Simulation summary

TiRhSi (Pnma), after r2SCAN structural relaxation, unit cell with b < a < c
functional: HSE06
(ρ₀λ)_a, constant mean free path: 22.4 ×10⁻¹⁶ Ω m²
b-axis ρ₀λ figure of merit in the constant-mean-free-path approximation: 14.3 ×10⁻¹⁶ Ω m²
(ρ₀λ)_c, constant mean free path: 12.8 ×10⁻¹⁶ Ω m²
ρλ (constant λ, from direction-averaged σ): 15.6 ×10⁻¹⁶ Ω m²

Hf5Sn4 (P63/mcm), geometry optimized at the r²SCAN level
functional: PBEsol
(ρ₀λ)_a, constant mean free path: 34.1 ×10⁻¹⁶ Ω m²
(ρ₀λ)_c, constant mean free path: 14.1 ×10⁻¹⁶ Ω m²
ρλ (constant λ, from direction-averaged σ): 23.2 ×10⁻¹⁶ Ω m²